Simulation summary

PbSr3O4 (space group Pm-3m) by HSE06 => density 6.438 g/cm³, mean distance to the nearest neighbour 2.582 Å, lattice constant a 5.165 Å, mean distance from the Pb site to its 6 nearest neighbours 2.582 Å
Zn5Cd2Se7 (space group R3m) by Stillinger-Weber (force field) => lowest optical phonon at the zone centre (negative if imaginary) 29.14 cm⁻¹
TaSe2F (space group Imma) by HSE06 => calculated band gap 0.00 eV
A-type Y2O3 (space group P-3m1), shear strain of +5.4% between the [0001] and [11-20] directions by PBEsol => energy relative to the unstrained cell 10.52 meV/atom, shear stress 4.693 GPa
Mg2H2O3 (space group P-3m1), uniaxial strain ε = -1% along [11-20] by r²SCAN+D3(BJ)-ATM => volume 8.3 Å³/atom
Mn2Ge (space group P63/mmc), under biaxial strain of -0.5% in the (0001) plane by r2SCAN (remark: without LO-TO splitting) => top optical phonon 283 cm-1
MgSe2 (space group R-3m), (0001)-plane biaxial strain: +3.6%, cell clamped out of plane by SCAN => energy relative to the unstrained cell 19.60 meV/atom, mean in-plane stress, positive in tension 3.386 GPa
SiGe5P6 (space group Cm) by r²SCAN+D3(BJ) => volume 21.4 Å³/atom